First-principles data

We ran SevenNet-0 (machine-learned potential) on SnTiCl6 (Fm-3m) and found that its volume is 36.2 Å³/atom. We ran DFT (r2SCAN) on FeRh2In (P4/mmm) (spins parallel) and found that its magnetic moment is 1.08 μB/atom.